## hexagonal La2O3 [P-3m1], Al on La's site next to F on O's site, charge 0, spin 1/2, on the O site with 6 La at a mean 2.73 Å, about C1 symmetry, nucleus: La with 6 O at 2.34 to 2.94 Å and 1 F at 2.72 Å, with the most spin
r2SCAN on HSE06 geometries results
remark: the cell is far too small for this state; the isotropic part lacks core polarization
isotropic ¹³⁹La hyperfine coupling a: 61.8 MHz
axial ¹³⁹La hyperfine coupling b (A∥ = a + 2b): 8.99 MHz